* intermetallic MnNbCo$_4$ (F$\bar{4}$3m), periodic 1/1 multilayer: DFT-r2SCAN density of electronic states g(E) within roughly 0.4 eV on either side of the Fermi level 0.896 states/eV per atom, spin polarization near the Fermi level -49.40 %, maximum atom-resolved spin moment 3.638 Bohr magnetons
* MnP-type ZrTe (Pnma): LAK density of electronic states g(E) within roughly 0.4 eV on either side of the Fermi level 0.428 states/eV per atom
* MgAlB4 (P6/mmm), 2 + 2 superlattice: DFT-HSE06 density of electronic states g(E) within roughly 0.4 eV on either side of the Fermi level 0.084 states/eV per atom
* intermetallic TaTi (P4/mmm), periodic 3/3 multilayer: MS-B86bl density of electronic states g(E) within roughly 0.4 eV on either side of the Fermi level 1.754 states/eV per atom
* ordered Hf$_3$Sn$_{0.5}$Ge$_{0.5}$N (C2/m), periodic 2/2 multilayer: DFT-r2SCAN density of electronic states g(E) within roughly 0.4 eV on either side of the Fermi level 0.401 states/eV per atom
* ordered Hf$_{0.25}$Zr$_{0.25}$Ti$_{0.5}$Te$_2$ (P2/m), periodic 1/1 multilayer: OFR2 (remark: doubtful: the k-mesh, or the interpolation on it, may be too coarse) density of electronic states g(E) within roughly 0.4 eV on either side of the Fermi level 0.413 states/eV per atom
* intermetallic TiRh$_4$Zn$_2$Al (P4/mmm): LAK density of electronic states g(E) within roughly 0.4 eV on either side of the Fermi level 0.219 states/eV per atom
* 6R-TaS$_2$: r²SCAN+D3(BJ) density of electronic states g(E) within roughly 0.4 eV on either side of the Fermi level 0.505 states/eV per atom
* niobium vanadium telluride NbVTe$_4$ (P$\bar{3}$m1), periodic 4/4 multilayer: rev-vdW-DF2 density of electronic states g(E) within roughly 0.4 eV on either side of the Fermi level 0.756 states/eV per atom, spin polarization near the Fermi level 16.67 %, maximum atom-resolved spin moment 0.878 Bohr magnetons
* YbPtSb (F-43m): MGGAC density of electronic states g(E) within roughly 0.4 eV on either side of the Fermi level 0.646 states/eV per atom
* intermetallic Pd$_3$In (Pm$\bar{3}$m): OFR2 density of electronic states g(E) within roughly 0.4 eV on either side of the Fermi level 0.758 states/eV per atom
* intermetallic Ni$_2$Al (I4/mcm): vdW-DF3-opt1 density of electronic states g(E) within roughly 0.4 eV on either side of the Fermi level 0.733 states/eV per atom
* intermetallic TaCo$_4$Cu (F$\bar{4}$3m): DFT-r2SCAN density of electronic states g(E) within roughly 0.4 eV on either side of the Fermi level 0.942 states/eV per atom, spin polarization near the Fermi level -52.06 %, maximum atom-resolved spin moment 1.597 Bohr magnetons
* Pt2Al3 (P-3m1): r²SCAN+SOC density of electronic states g(E) within roughly 0.4 eV on either side of the Fermi level 0.175 states/eV per atom
* chromium zirconium tantalum carbide CrZrTaC$_3$ (Imm2): DFT-r2SCAN density of electronic states g(E) within roughly 0.4 eV on either side of the Fermi level 0.279 states/eV per atom, spin polarization near the Fermi level 36.79 %, maximum atom-resolved spin moment 2.477 Bohr magnetons
* aluminum boride AlB$_2$ (P6/mmm): WC density of electronic states g(E) within roughly 0.4 eV on either side of the Fermi level 0.123 states/eV per atom